Calculated properties

Within PBE0-D3(BJ)//ωB97X-D3(BJ), gaseous Sn(NMe2)⁻ (triplet, anion of: (dimethylamido)tin) (remark: the singlet is spin-contaminated, so the true gap is probably about twice this) is found to have an electronic energy of the singlet state with respect to the triplet state of 0.17 eV.

An ordered monolayer of the phosphonic acid C2H7O3P (R-PO(OH)2 → RPO3H* + ½ H2, R = ethyl) on clean Cu(111) (molecular coverage 3.64 nm⁻², 1 per periodic cell) was studied in optB88-vdW on rev-vdW-DF2 geometries (remark: not checked against measurements), where its per-molecule reaction energy ΔE_r (from the uncoated surface and gaseous reactant, ΔE_r < 0 favorable) equals -1.58 eV.